compound	symmetry	method	calculated band gap Eg [eV]
hexagonal Co3CuHf2	P63/mmc	HSE06	0.0